Calculated properties

trigonal CsPr2LuI2O12 in P-3 by r²SCAN0, of the electrons alone, at long wavelengths → birefringence 0.157, refractive index 1.737
hexagonal IrTa3O9 in P63 by r²SCANh, of the electrons alone, at long wavelengths → birefringence 0.043, refractive index 2.408
rhombohedral barium sulphite in R3m by r²SCAN, of the electrons alone, at long wavelengths → birefringence 0.062, refractive index 1.743
rhombohedral gallium oxide hydroxide in R3m by r²SCAN, of the electrons alone, at long wavelengths → birefringence 0.043, refractive index 1.811 [experiment: GaO(OH) (orthorhombic, Pnma): refractive index 1.84 (single value)]